| Crystal | Symmetry | Functional | Energy of formation [eV/atom] |
|---|---|---|---|
| Rh2Te | I4/mmm | DFT-PBE | -0.2 |